r2SCAN on HSE06 geometries predicts that the O_{i}–Al_{Si} pair in beta-silicon nitride (charge 0, spin 1/2, about C1 symmetry, nucleus: N with 2 Si at 1.73 to 1.74 Å and 1 Al at 1.84 Å, 2.33 Å from the atom with the most spin) has a ¹⁴N NQCC of -1.59 MHz and a Voronoi atomic spin population ρ of 0.376 electrons.